We ran HSE on YTlGeBr₆(112̄0) in P312, #149 (t_film = 7.2 Å) and found that its average nearest-neighbor distance is 2.673 Å, its distance between the top and bottom atomic planes of the slab is 6.483 Å and its minimum atomic pair distance r_min is 2.442 Å. When MAX-phase Hf₂AlC(101̄0) (t_film = 14.0 Å) is calculated with r²SCAN, the average nearest-neighbor distance is 2.393 Å, the distance between the top and bottom atomic planes of the slab is 12.64 Å and the minimum atomic pair distance r_min is 2.184 Å.